calcium copper oxide CaCu2O3 [No. 59], F at the O position (F_O) (4-fold site), 1 in 24 by HSE06 (remark: doubtful: the cells may differ in a second way, such as a distortion that only some of them made, so their differences needn't come from the stated change) -> substitutional energy -1.85 eV
TaPd6Te [P4/mmm], neutral Pd vacancy (next to 8 Pd, 2 Ta and 2 Te), 32-atom cell by r2SCAN+SOC -> electronic DOS in a window of about ±0.4 eV centered on the Fermi energy 0.478 states/eV per atom
indium gallium aluminum phosphide InGa6AlP8 [No. 1], neutral vacant P site (Va_P) (site 6 of 8), 32-atom cell, from the pure elements by r2SCAN+D3(BJ)-ATM -> E_f 2.27 eV
In2Ga2N3As [Cm], (010) surface, 5.1 Å film by r2SCAN -> theoretical Eg^dir 0.755 eV
Ba2 Bi5 Ge1 [No. 107] by PBEsol -> electronic DOS in a window of about ±0.4 eV centered on the Fermi energy 0.513 states/eV per atom
vanadium boride V5B6 [No. 65] by r2SCAN -> electronic DOS in a window of about ±0.4 eV centered on the Fermi energy 0.354 states/eV per atom
Ta4FeZn [P4/mcc], (101) surface, 5.8 Å film by PBEsol -> vacuum work function 4.42 eV
V-Rh compound V3Rh2 [No. 139], (101)-oriented surface, 8.6 Å film by r2SCAN -> electronic DOS in a window of about ±0.2 eV centered on the Fermi energy 1.058 states/eV per atom
Mo2 S1 Se2 Te1 [No. 31], neutral vacant Te site (Va_Te), 24-atom cell, from the pure elements by r2SCAN+rVV10+SOC -> E_f 2.22 eV
Ag1 Cr1 F1 O3 [No. 12], two-dimensional (2D) nanosheet, 2 layers by PET-OMat-S+D3(BJ) (machine-learned potential) -> cleavage energy Ecl 0.57 J m-2
Mg1 S1 Se1 Zn1 [No. 8], Cu at the Zn position (Cu_Zn) (site 1 of 3), 1 in 9 by r2SCAN -> substitutional energy 1.91 eV
Sr2Pd3AuGa4 [P-4m2], Zn substituting for Ga (site 1 of 3), 1 in 16 by MACE-MPA-0 (machine-learned potential) -> substitutional energy 0.30 eV
Ga3 N2 P1 [No. 156], (11-20)-oriented surface, 6.8 Å film by PBEsol -> CBM depth below vacuum 4.30 eV
Sc-Co-Ga-Sn compound Sc3CoGa3Sn2 [No. 189] by r2SCAN-L -> electronic DOS in a window of about ±0.2 eV centered on the Fermi energy 0.457 states/eV per atom
tin lead mercury selenide SnPb4HgSe6 [No. 5] by PET-MAD-S 1.6 (machine-learned potential) (remark: doubtful: the cell and its end members may not have kept one structure) -> ΔH_mix relative to Sn5HgSe6 (C2/m) and Pb5HgSe6 (C2/m) 1.072 meV atom⁻¹
Ga7P6As [R3m], neutral P-on-Ga antisite (site 2 of 7), 42-atom cell by r2SCAN -> theoretical width of the largest electronic gap close to EF 0.447 eV, theoretical highest occupied to lowest unoccupied eigenvalue gap 0.284 eV
Nb-Ru-Al compound Nb3Ru4Al [No. 123], (110)-oriented surface, 10.8 Å film by HISS -> theoretical VBM–CBM gap 0.00 eV
In1 Si1 Te3 [No. 162], Bi at the Si position (Bi_Si), 16.7% Bi by LDA (remark: doubtful) -> M_tot per cell 0.000 μ_B, highest spin moment of any atom 0.000 μ_B
CsKZnSn [P21/m] by r2SCAN -> a 6.559 Å, unit-cell parameter b 6.465 Å, c-axis length 7.887 Å
Ta4W4Mo3 [C2/m], (110) surface, 8.9 Å film by LDA -> electronic DOS in a window of about ±0.2 eV centered on the Fermi energy 0.794 states/eV per atom
Mg-La-Ga-Al compound MgLaGa2Al [No. 119], neutral Mg on the Ga site (Mg_Ga), 25-atom cell by optB86b-vdW -> electronic DOS in a window of about ±0.4 eV centered on the Fermi energy 0.413 states/eV per atom
W-Al compound W5Al [No. 12] by HISS -> theoretical VBM–CBM gap 0.00 eV
V3Cr4 [R3m] by PBEsol -> incompressibility 245 GPa
cadmium tin telluride CdSn4Te5 [No. 79], (100)-oriented surface, 9.8 Å film by mTASK -> CBM depth below vacuum 3.43 eV
HfTiCu [I4mm], (110) surface, 10.7 Å film by HSE06 (remark: doubtful: it includes the strain energy of another functional's geometry) -> surface energy γ 2.13 J m-2
ordered W0.75Mo0.25 [No. 123], neutral interstitial H (H_i), 32-atom cell by r2SCAN -> electronic DOS in a window of about ±0.4 eV centered on the Fermi energy 0.475 states/eV per atom
palladium selenide PdSe2 [No. 61], Mn at the Pd position (Mn_Pd), 1 in 8 by PBEsol -> a 6.091 Å, unit-cell parameter b 6.091 Å, c-axis length 6.091 Å, average distance from the dopant site to its 6 nearest neighbors 2.370 Å, relative change in volume per atom -2.359 %
Ti-Al compound Ti2Al5 [No. 139], neutral vacant Ti site (Va_Ti), 35-atom cell, Ti-rich by TPSS (remark: doubtful: it includes the strain energy of another functional's geometry) -> E_f 2.19 eV
U-Pt compound UPt3 [No. 194], (0001)-oriented surface, 9.9 Å film by PBEsol+SOC (remark: doubtful) -> vacuum work function 4.44 eV
Sr-Ni-Ag compound Sr3NiAg [No. 12], (110)-oriented surface, 12.0 Å film by PBEsol -> electronic DOS in a window of about ±0.2 eV centered on the Fermi energy 0.776 states/eV per atom
ytterbium iron sulfide Yb2FeS4 [No. 141], Ag at the Fe position (Ag_Fe), 1 in 4 by BEEF-vdW (remark: 4f moments left out) -> electronic DOS in a window of about ±0.4 eV centered on the Fermi energy 0.318 states/eV per atom, spin polarization near the Fermi level -94.90 %, M_tot per cell 13 μ_B, highest spin moment of any atom 3.348 μ_B
ordered Mg0.75Cd0.25Se [No. 215], neutral Cd on the Mg site (Cd_Mg), 32-atom cell, from the pure elements by PBEsol -> E_f 1.30 eV